DFT results

According to PBEsol, Ga3As2Sb (space group P31m) has a theoretical band gap of 0.00 eV.